With PBEsol, we obtain for a substitutional fluorine impurity in cubic C [Fd3̄m, #227] (+2 charge state with 1 unpaired e⁻) (remark: from a small supercell, whose images affect the defect strongly; rough, as it relaxed to another structure than r2SCAN's; that move may be an artifact of one k-point) a F–C interatomic distance (3 closest C neighbours) of 1.79 Å and an interatomic distance r(F–C) to the 4th closest C atom of 1.85 Å.